HSE06 on r²SCAN geometries predicts that a Zn atom (bonded to 4 O; 3.57 Å from the defect) at an O vacancy holding one H (charge -1; as H on metal; the missing O was bonded to 2 In and 1 Ga; nearest metals Ga at 1.8 Å, In at 2.2 Å, In at 2.4 Å, Ga at 3.4 Å and Zn at 3.5 Å) in amorphous In-Ga-Zn-O (In:Ga:Zn = 3:1:2) (remark: such values missed their lab check; a learned potential made the glass; it may ionize in a larger cell; metals trap two of the electrons, and in HSE06 such forms are almost never as stable as charge +1; the sign means little, as η is near 1) has a quadrupole coupling C_Q of ⁶⁷Zn of -17.4 MHz.
HSE06 (partly with r²SCAN force constants) + T-matrix and Boltzmann transport predicts that substitutional Co on the Ga site in IGZO (ZnInGaO4) (R3m) (1×10²⁰ neutral defects per cm³, each with 2 unpaired electrons, host modeled as ordered) (remark: the same calculation in r2SCAN missed its lab check; leaves out scattering by the defect's spin or reorientation; the real, disordered material conducts heat much less well) has a mean phonon-defect scattering rate (0.5 THz) of 0.0016 ns⁻¹, a mean phonon-defect scattering rate (1 THz) of 0.019 ns⁻¹, a mean phonon-defect scattering rate (1.5 THz) of 0.086 ns⁻¹, a mean phonon-defect scattering rate (2 THz) of 0.25 ns⁻¹, a mean phonon-defect scattering rate (3 THz) of 16 ns⁻¹ and a mean phonon-defect scattering rate (4 THz) of 6.2 ns⁻¹.
r²SCAN with HSE06 band edges gives N on O's site in monoclinic HfO2 (P21/c) (on the 4e site with 3 Hf + 1 O neighbours at a mean 2.19 Å, in the growth that favours it most, with chemical potentials relative to the elements of -1.03 eV for N and -4.13 eV for O) (remark: not checked against measurements) a formation energy with Fermi level at valence band top (charge +3) of -1.75 eV, a formation energy with Fermi level at valence band top (charge +2) of -0.57 eV, a formation energy with Fermi level at valence band top (charge +1) of 0.98 eV, a formation energy with Fermi level at valence band top (charge 0) of 2.43 eV, a formation energy with Fermi level at valence band top (charge -1) of 4.55 eV and a formation energy with Fermi level in mid gap of 1.71 eV.
harmonic transition-state theory on r²SCAN+rVV10//rev-vdW-DF2 predicts that the reaction Ir(MeCp)(chd)* → Ir(cyclo[C(CH2)CHCHCHCH])(chd)* + H* on Ir(111) precovered with 7.4 O per nm² (1.61 nm² cell, chd: 1,3-cyclohexadiene) (remark: the same calculation in rev-vdW-DF2 missed its lab check on clean surfaces' barriers; an adsorbed state may be short-lived; the barrier may be too high, as the path starts above the reactants' lowest state; may be too fast, as any rise to the separated fragments isn't counted) has a log10 of the forward rate constant in s⁻¹ (200 °C) of 2.2, a log10 of the forward rate constant in s⁻¹ (300 °C) of 4.1 and a log10 of the forward rate constant in s⁻¹ (400 °C) of 5.4.
r²SCAN ΔSCF on r²SCAN+rVV10 geometries gives a C atom (bonded to 3 H and N, and to Ru of the surface; one of 2 alike) of intact adsorbed Ta(NMe2)5 on bare Ru(0001) (coverage 0.99 per nm²) (remark: its lab check passed, but had no case like this; at best metastable, as a reacted form is lower) a core-level C 1s binding energy (from the Fermi level, calibrated to one measured line) of 285.15 eV.
harmonic transition-state theory on r²SCAN+rVV10//rev-vdW-DF2 predicts that the reaction Si2H6* → 2 SiH3* on Si-terminated C54-TiSi2(111) (remark: the same calculation in rev-vdW-DF2 missed its lab check on barriers; no saddle, as the path falls straight to the products) has a log10 of the forward rate constant in s⁻¹ (200 °C) of 7.7, a log10 of the forward rate constant in s⁻¹ (300 °C) of 8.2, a log10 of the forward rate constant in s⁻¹ (400 °C) of 8.6, a log10 of the backward rate constant in s⁻¹ (300 °C, per site at unit coverages) of 6.0 and a log10 of the reaction probability per collision from the gas (300 °C) of -2.6.
LAK with a full core hole on r²SCAN geometries predicts that an O atom (neighbours Ga at 1.89 Å (which has 4 O), Ga at 2.08 Å (5 O), Zn at 2.09 Å (4 O), Zn at 2.12 Å (5 O)) in amorphous In-Ga-Zn-O (In:Ga:Zn = 1:3:2) (quenched structure 3, no defects, broadening of 1 eV, energy axis shifted so the ZnO peak matches experiment) (remark: such values missed their lab check; a learned potential made the glass) has an onset of the O K-edge absorption (where the cross-section reaches 0.25 Mb) of 532.26 eV, a centroid of the O K-edge absorption (over 528 to 548 eV) of 538.35 eV, a peak energy of the O K-edge absorption (1st of 3 peaks) of 534.8 eV, a peak energy of the O K-edge absorption (2nd of 3 peaks) of 536.3 eV and a peak energy of the O K-edge absorption (3rd of 3 peaks) of 542.0 eV.
r2SCAN predicts that a free-standing 0.44 nm thick (101) film of Al3Ti (I4/mmm) (D022 structure, 5 atomic layers, both faces Al-terminated and cut 0.87 Å above the next Al layer, 300 K, current along [010]) (remark: not checked against measurements; magnetic here, unlike the bulk, perhaps spuriously; functionals differ widely on its moments) has a ballistic conductance per width of 2.58 G₀/nm, a ballistic conductance per cross-sectional area of 0.457 ×10¹⁵ S/m², a ratio to the bulk's ballistic conductance per area of 0.830, a ratio to the bulk's conductivity (at the same constant relaxation time) of 0.785 and a share of the ballistic conductance in the majority spin channel of 53 %.
HISS predicts that hydrogen interstitial defect in amorphous In-Ga-Zn oxide of metal composition In:Ga:Zn = 3:2:1 (model 6 (174 atoms/cell)) (remark: a learned potential made the glass; not checked against measurements) has a transition level below conduction band (+1/-1, between each charge's most stable site, counting only the hydride at -1) of -0.66 eV and a transition level below conduction band (+1/-1, between each charge's most stable site) of -0.51 eV.
ωB97M-V without VV10//ωB97X-D3(BJ) gives gaseous Zr(NH2)(NMe2)2 (name: amidobis(dimethylamido)zirconium) a dipole moment of 0.15 D.
ωB97M-V//ωB97X-D3(BJ) gives the gas-phase dissociation Ta(NtBu)(NEtMe)2⁻ → Ta(NtBu)(NEtMe) + NEtMe⁻ (remark: not checked against measurements) a dissociation energy at 0 K of 3.89 eV.
r²SCAN+rVV10 predicts that oxygen-deficient, yttrium-doped ZrO2 in the polar Pca21 structure (compensating vacancies on 3.12% of O sites, dopants on 12.5% of cation sites and filling adjacent cation layers one by one along the c axis) (zero external stress, Zr28Y4O62 periodic cell, one domain, index 1 for the long axis and 3 for the polar axis, pointing along P relative to fluorite) (remark: not checked against measurements; the polar phase is strongly distorted) has an elastic constant C11 of 318 GPa, an elastic constant C22 of 408 GPa, an elastic constant C33 of 402 GPa, an elastic constant C23 of 137 GPa, an elastic constant C13 of 97 GPa and an elastic constant C12 of 131 GPa.